Calculated properties

perturbation theory (r2SCAN+U) gives Ca$_2$Ni$_3$O$_8$ [C2/m] an electronic contribution to the dielectric constant as entered in AMSET of 6.8.
r2SCAN+rVV10 gives tetradymite-type Hf2PTe2 [R-3m] a modulus of rigidity of 30 GPa and an E-modulus of 74 GPa.
r²SCAN predicts that monoclinic Ga2S3 [Cc] has a modulus of rigidity of 27 GPa and an E-modulus of 65 GPa.
r²SCAN gives Mn$_6$Fe$_7$ [C2/m] a D$_{calc}$ of 7.38 g/cm³, a ΔE vs. competing phases of 100 meV/atom, a cohesive energy of 3.90 eV atom⁻¹ and a D(E$_F$) of 0.66 per eV per atom.
r²SCAN predicts that ZrRhP [Pnma] has a volume of 15.3 Å³/atom.
r²SCAN predicts that CsAu$_3$Pb$_4$ [Cmcm] has a modulus of rigidity of 8 GPa and an E-modulus of 23 GPa.
r²SCAN gives MgPd4Pt [Cmmm] a modulus of rigidity of 57 GPa and an E-modulus of 154 GPa.
r²SCAN predicts that the (51$\bar{1}$) Fe$_8$Co$_2$Ga surface [C2/m] has an E$_{surf}$ of 2.36 J m⁻².
HSE06 predicts that AgCd$_2$GaO$_4$ [I$\bar{4}$2m] has a calculated minimum vertical gap between the valence and conduction bands of 1.24 eV.
r2SCAN+U predicts that orthorhombic NaGdTi2O6 [Pmc21, no. 26] has a volume of 11.2 Å³/atom.
Boltzmann equation in r2SCAN predicts that Cu$_4$ZrTe$_4$ [P$\bar{4}$3m] (temperature: 300) has an orientation-averaged phonon thermal conductivity at 300 K from r²SCAN Boltzmann transport calculations of 3.58 W/m·K, a r2SCAN BTE phonon thermal conductivity κ$_{ph}$ in the direction of poorest heat conduction at 300 K of 3.58 W/m·K, a r2SCAN Boltzmann-transport lattice thermal conductivity anisotropy (highest/lowest direction) at 300 K of 1.00 and an average frequency-normalised phonon broadening at 300 K at the r2SCAN level of 2.6 %.
r2SCAN+rVV10 gives AgSn$_2$Te$_3$ [Immm] a magnetic moment per atom of 0.00 μB/atom.
r²SCAN gives Hf$_3$Si [P4$_2$/n] a modulus of rigidity of 73 GPa and an E-modulus of 186 GPa.
Meep, on r2SCAN+rVV10 gives Sc$_4$RhTe [Pnma] a wire-grid PER at 193 nm of 17.3 dB and a transmission of the wire grid at 193 nm of 29 %.
Boltzmann equation in r2SCAN+rVV10 gives ZnInGaSe4 [I-4] a Wigner coherence term as a fraction of the total lattice thermal conductivity at 300 K (r2SCAN, Boltzmann transport) of 0.89 %, a r2SCAN Boltzmann-transport lattice thermal conductivity anisotropy (highest/lowest direction) at 300 K of 1.03, a r2SCAN BTE phonon thermal conductivity κ$_{ph}$ in the direction of poorest heat conduction at 300 K of 6.15 W/m·K, a ⟨Γ/ω⟩ (phonon BTE, r2SCAN, 300 K) of 0.80 % and a r²SCAN+rVV10 κ$_l$,avg at T = 300 K of 6.27 W/m·K.
r2SCAN, with a whole hole predicts that alpha-strontium metasilicate [C2/c] (element: O, hole: whole) has a first inflection point of the O K-edge with a full core hole of 533.9 eV, an O K-edge first-peak energy with a full core hole of 534.4 eV, an O K-edge XANES first-peak cross section (full core hole) of 0.817 Mb and an O K-edge XAS energy at maximum intensity, E$_{max}$ (FCH) of 538.9 eV.
r2SCAN+U predicts that BaGdFe$_4$O$_7$ [P2$_1$] has a D$_{calc}$ of 5.62 g/cm³ and a ΔE vs. competing phases of 55 meV/atom.
r²SCAN predicts that the (210) gamma-magnesium orthogermanate surface has an E$_{surf}$ of 1.92 J m⁻².
HSE06 predicts that Ga$_2$SiTe [P$\bar{4}$m2] has a magnetic moment per atom of 0.00 μB/atom.
G0W0 from r2SCAN gives Ca$_3$Au [Pnma] a τ$_e$ at 2 eV (G₀W₀) of 3.4 fs, an electron λ$_{inel}$ (2 eV, G₀W₀) of 0.5 nm, an electron λ$_{inel}$ (5 eV, G₀W₀) of 0.1 nm, a G0W0 hole lifetime at 2 eV of 1.9 fs and an inelastic mean free path (IMFP) of 2 eV holes from G₀W₀ of 0.6 nm.
isotropic Eliashberg theory in r2SCAN gives Ba$_{12}$Pt$_5$Ag [C2/m] a superconducting critical temperature T$_c$ (isotropic Migdal–Eliashberg, r2SCAN) of 0.0 K.
Meep, on r2SCAN gives vanadium [Im$\bar{3}$m] a wire-grid PER at 248 nm of 27.8 dB and a transmission of the wire grid at 248 nm of 68 %.
r²SCAN gives Ti$_8$Si [I4/mmm] a D$_{calc}$ of 4.61 g/cm³, a ΔE vs. competing phases of 78 meV/atom, a cohesive energy of 4.84 eV atom⁻¹ and a D(E$_F$) of 1.28 per eV per atom.
the Boltzmann equation for a metal (r2SCAN, scaled by Ziman's formula, with PBEsol's spin-orbit correction) predicts that Sc8OsPt2 [C2/m] has a Ziman resistivity ρ$_e$-ph at T = 77 K (r²SCAN plus SOC correction, if any) of 36.92 uOhm cm.
r²SCAN predicts that Pd3Cu13 [Amm2] has a bulk modulus B of 167 GPa.
r2SCAN with independent particles and HSE06's gap, where absorption reaches 1 per μm gives double perovskite strontium magnesium tungstate [I4/m] (gap: HSE06, wavelength: 589, thickness: 500) a threshold energy hν for an absorption coefficient of 1 per micron of 4.71 eV.
r2SCAN+U gives zinc sulfate [Cmcm] a modulus of rigidity of 44 GPa and an E-modulus of 112 GPa.
r²SCAN gives the (101) surface of Zn5In2S8 [P2] an E$_{surf}$ of 0.57 J m⁻².
an optimally tuned hybrid (PBE-based) predicts that Mg2Al2Te2Se3 [P-3m1] has a tuned short-range Hartree–Fock exchange fraction of 36.6 % and a spread of the WF selected for tuning of 2.51 Å².
strained cells' stresses (r2SCAN) predicts that Ag2MgGeO4 [I-4] has a longitudinal modulus used as AMSET input of 118 GPa.
r²SCAN predicts that Zn$_3$MnS$_4$ [I$\bar{4}$2m] has a magnetic moment per atom of 0.00 μB/atom.
r²SCAN gives Mn$_6$AlSi [P4/mmm] an E$_f$ of -0.23 eV atom⁻¹.